Computed values

AlGaNP (I-4m2) | DFT-PBEsol (remark: doubtful: the cell and its end members may not have kept one structure) | ΔE_mix vs. P4/mmm Ga2PN and P4/mmm Al2PN 10.7 meV per atom